The (11-20) face of Ag2F [P-3m1] (5.8 Å film) was studied in DFT (LDA), where its density of states within about 0.2 eV of the Fermi energy equals 0.167 states/eV per atom. The (11-20) face of TiS [P-6m2] (9.7 Å film) was studied in DFT (r2SCAN), where its density of states within about 0.2 eV of the Fermi energy equals 0.583 states/eV per atom. Within PBE+SOC, the (111) surface of Au [Im-3m] (17.8 Å film) is found to have a density of states within about 0.2 eV of the Fermi energy of 0.318 states/eV per atom. The (100) surface of La3Sc [Imm2] (3.6 Å film) was studied in DFT (r2SCAN), where its density of states within about 0.2 eV of the Fermi energy equals 2.419 states/eV per atom.